Within r2SCAN meta-GGA, KSr4 (R-3m) is found to have a formation energy from the elements of 0.09 eV/atom.

BaAgC2 (P4/mmm, No. 123) was studied in SevenNet-l3i5 (machine-learned potential), where its formation energy from the elements equals 1.45 eV/atom.